crystal, system, functional, remark, Fermi-referenced Mo 3d5/2 XPS binding energy calibrated to a single measured peak [eV], Mo 3d5/2 binding energy shift relative to the substrate peak [eV]
"Mo(110), with half a layer of O in threefold hollows (2×1)", "surface Mo atom (bonded to O and 10 Mo, and to C of the adsorbate; 1.0 Å below the adsorbate-free surface's top heavy atom) beside reacted GaEt3 (split into C4H10Ga (on O) and C2H5 (on Mo)), coverage 0.89 per nm²", RPBE ΔSCF on r2SCAN+rVV10 geometries, "its lab check passed, but had no case like this; other products may be lower", 228.13, 0.23